Computed values

gaseous Mo(NEtMe)4 by ωB97M-V//PBE0-D3(BJ) -> spin multiplicity of the ground state 1
gaseous GaMe(SMe)⁺, cation of: (methanethiolato)(methyl)gallium by ωB97M-V//ωB97X-D3(BJ) -> ground-state multiplicity 1
gaseous RhMe(CO)4, name: tetracarbonyl(methyl)rhodium by ωB97M-V//ωB97X-D3(BJ) -> ground-state multiplicity 1
gaseous SeMe⁻, anion of: methylselenium by ωB97M-V//ωB97X-D3(BJ) -> ground-state multiplicity 1
gaseous IrH(CO)4 by ωB97M-V//PBE0-D3(BJ) -> spin multiplicity of the ground state 1
gaseous CrOF2⁻, anion of: difluorooxochromium by ωB97M-V//ωB97X-D3(BJ) -> ground-state multiplicity 4
gaseous B(CO)⁺, cation of: carbonylboron by ωB97M-V//ωB97X-D3(BJ) -> ground-state multiplicity 1
gaseous MoS2⁺, cation of: molybdenum disulfide by ωB97M-V//ωB97X-D3(BJ) -> ground-state multiplicity 2
gaseous Mo(C2H4)(CO)3⁺, cation of: tricarbonyl(ethylene)molybdenum by ωB97M-V//ωB97X-D3(BJ) -> ground-state multiplicity 2
gaseous RuH(CO)2⁻, anion of: dicarbonylhydridoruthenium by ωB97M-V//ωB97X-D3(BJ) -> ground-state multiplicity 1
gaseous MoHCl⁻, anion of: chlorohydridomolybdenum by ωB97M-V//ωB97X-D3(BJ) -> ground-state multiplicity 6
gaseous TiEt, name: ethyltitanium by ωB97M-V//ωB97X-D3(BJ) -> ground-state multiplicity 4
gaseous Nb(NH2)2⁻, anion of: diamidoniobium by ωB97M-V//ωB97X-D3(BJ) -> ground-state multiplicity 3
gaseous OsOCl2⁺, cation of: dichlorooxoosmium by ωB97M-V//ωB97X-D3(BJ) -> ground-state multiplicity 2
gaseous ReMe, name: methylrhenium by ωB97M-V//ωB97X-D3(BJ) -> ground-state multiplicity 5
gaseous AlMe(NiPr2)⁻, anion of: (diisopropylamido)(methyl)aluminium by ωB97M-V//ωB97X-D3(BJ) -> ground-state multiplicity 1
gaseous Ni(O2CH)⁻, anion of: (formato)nickel by ωB97M-V//ωB97X-D3(BJ) (remark: a ground state's spin is unsure) -> ground-state multiplicity 3
gaseous GaHI⁺, cation of: hydridoiodogallium by ωB97M-V//ωB97X-D3(BJ) -> ground-state multiplicity 1
gaseous Cu(nacnac)(NH3)⁺, cation of: ammine(N,N'-dimethyl-2,4-pentanediiminato)copper by ωB97M-V//ωB97X-D3(BJ) -> ground-state multiplicity 2
gaseous CdMe by ωB97M-V//PBE0-D3(BJ) -> spin multiplicity of the ground state 2
gaseous ZrMe2⁻, anion of: dimethylzirconium by ωB97M-V//ωB97X-D3(BJ) -> ground-state multiplicity 2
gaseous TaCl(OEt), name: chloro(ethoxo)tantalum by ωB97M-V//ωB97X-D3(BJ) (remark: a ground state's spin is unsure; spin-contaminated) -> ground-state multiplicity 2
gaseous NiHCl3 by ωB97M-V//ωB97X-D3(BJ) (remark: a species has a lower, rearranged form) -> ground-state multiplicity 3
gaseous IrF4⁺, cation of: iridium tetrafluoride by ωB97M-V//ωB97X-D3(BJ) (remark: a ground state's spin is unsure) -> ground-state multiplicity 3
gaseous SiClBr, name: bromochlorosilylene by ωB97M-V//ωB97X-D3(BJ) -> ground-state multiplicity 1
gaseous PI2⁻, anion of: phosphorus diiodide by ωB97M-V//ωB97X-D3(BJ) -> ground-state multiplicity 1
gaseous Pd(acac)⁺, cation of: (acetylacetonato)palladium by ωB97M-V//ωB97X-D3(BJ) -> ground-state multiplicity 1
gaseous HfCp2Me⁺, cation of: bis(cyclopentadienyl)(methyl)hafnium by ωB97M-V//ωB97X-D3(BJ) -> ground-state multiplicity 1
gaseous MoCl2(CO)2, name: dicarbonyldichloromolybdenum by ωB97M-V//ωB97X-D3(BJ) -> ground-state multiplicity 3
gaseous Mo(NH2O)(OH)I2 by ωB97M-V//ωB97X-D3(BJ) -> ground-state multiplicity 3
gaseous AsS2⁻, anion of: arsenic disulfide by ωB97M-V//ωB97X-D3(BJ) -> ground-state multiplicity 1
gaseous CBr⁻, anion of: bromomethylidyne radical by ωB97M-V//ωB97X-D3(BJ) -> ground-state multiplicity 3